Simulation summary

According to PBEsol ΔSCF on r²SCAN+rVV10 geometries, a C atom (in C2H4O; bonded to 3 H and C) of reacted MeCHO (turned into C2H5O2 (with OH from the slab, on Si)) on (101) surface of α-cristobalite SiO₂ with a single-silanol density of 4.9 nm⁻² (coverage 0.61 × 10¹⁴ cm⁻²) (remark: its lab check passed, but had no case like this; other products may be lower) has a C 1s binding energy (referenced to the vacuum level of the adsorbate-free surface, calibrated to one measured line) of 290.57 eV.
At the PBEsol ΔSCF on r²SCAN+rVV10 geometries level, a C atom (in C14H17Ru; bonded to 3 C and Ru; C-C 1.43 to 1.50 Å, C-Ru 2.17 Å) of the adsorbed product of the step Ru(EtCp)2 → C14H17Ru* + H* (Ru(EtCp)2 dissociates at a C-H bond of an ethyl's CH3) on uncovered (0001) face of ruthenium (coverage 0.99 × 10¹⁴ cm⁻²) (remark: its lab check passed, but had no case like this; the product may have lower forms; the hole is probably overscreened in this small cell; a charge-transfer final state, so the main line may lie higher) shows a C 1s binding energy (referenced to the Fermi level, calibrated to one measured line) of 285.50 eV.
At the HSE06 ΔSCF on r²SCAN+rVV10 geometries level, a C atom (in C9H24HfN3; bonded to 2 H, N and C; one of 3 alike) of the adsorbed product of the step O-H* + Hf(NEtMe)4 → O-Hf(NEtMe)3* + HNEtMe on hydroxylated m-HfO₂(1̄11) slab with 2.3 singly coordinated and 2.3 bridge-bonded OH groups per nm² of surface (coverage 0.76 × 10¹⁴ cm⁻²) (remark: its lab check passed, but had no case like this; the product may have lower forms) shows a C 1s binding energy (referenced to the vacuum level of the adsorbate-free surface, calibrated to one measured line) of 290.42 eV.
According to RPBE ΔSCF on r²SCAN+rVV10 geometries, a C atom (in C5HF6O2; bonded to H and 2 C) of reacted hexafluoroacetylacetone (enol) (split into C5HF6O2 (on Mo) and H (on O)) on Mo(110)-(2×1) with 0.5 ML of O in threefold hollow sites (coverage 0.89 × 10¹⁴ cm⁻²) (remark: its lab check passed, but had no case like this; other products may be lower) has a C 1s binding energy (referenced to the Fermi level, calibrated to one measured line) of 284.14 eV.